Simulation summary

NaBiIn4S8 (R3m)
functional: r2SCAN+rVV10
enthalpy of formation: -0.77 eV/atom